Calculated properties

Task: estimate the r2SCAN+rVV10 with HSE06 band edges result for a Sb₂Te₂Se/PtSe₂ heterobilayer.
Answer: electron barrier from the lower sheet into the upper -0.412 eV

Task: estimate the r2SCAN+rVV10 with HSE06 band edges result for a MoₓW₁₋ₓS₂ (x = 0.75)/WS₂ heterobilayer.
Answer: electron barrier from the lower sheet into the upper -0.270 eV